## Ba2Mn2PO3F7 (P2_1/c, no. 14)
r2SCAN+U results
formation energy: -3.31 eV per atom

## NaFe2Cl6 (C2, no. 5)
r2SCAN+U+rVV10 results
formation energy: -1.27 eV per atom

## SiO2 (silicon(IV) oxide) (C222_1, no. 20)
r²SCAN results
formation energy: -3.01 eV per atom
experiment: SiO2 (alpha, P3121): formation enthalpy = -910.94 kJ/mol (298 K)

## CaAg6Ga2 (P4/mmm, no. 123)
r²SCAN results
formation energy: -0.17 eV per atom

## Pd6CuSe2 (Fmmm)
r²SCAN results
formation energy: -0.12 eV per atom

## Ti4SiN2S (P-6m2, no. 187)
r²SCAN results
formation energy: -1.50 eV per atom

## Eu3Re2O10 (C2/m, no. 12)
r²SCAN results
formation energy: -2.55 eV per atom

## Li3Co(BO3)2 (P-1, no. 2)
r2SCAN+U results
formation energy: -2.25 eV per atom